DFT (PBEsol) predicts that V_Ga× (4-fold site) in Ca2ZnGa3Al4 (P-4m2) (relative to the pure elements, supercell of 30 atoms) has a defect formation energy of 0.7 eV. DFT (PBEsol) predicts that ordered Si4Sn1.5Ge1.5C (C2) has an energy of formation of 0.3 eV per atom. hybrid DFT (HSE06) predicts that Sb_Sn in La5AuSn2 (Pbam) (site fraction 1/8) has a density of states within about 0.4 eV of the Fermi level of 0.742 states/eV per atom. vdW-DF2 gives the (100) surface plane of Pd2Cu2InSn (I4mm) (3.8 Å thin film) (remark: doubtful: it includes the strain energy of another functional's geometry) a surface energy of 0.7 J/m².